Fe1 Rh1 Se4 (P21/c, monoclinic) was studied in r²SCAN, where its formation energy per atom equals -0.37 eV atom⁻¹. Al8 Ca3 (Immm, orthorhombic) was studied in r²SCAN, where its formation energy per atom equals -0.25 eV atom⁻¹. Within HSE, Sr2SnS4 (Cmmm) is found to have a calculated bandgap energy of 1.84 eV. Within r²SCAN, Fe8 Sn1 Zr3 (R3m, rhombohedral) is found to have a ρλ product along the least favorable axis of 37.3 ×10⁻¹⁶ Ω m² and a degree of spin polarization of the current of 12 %.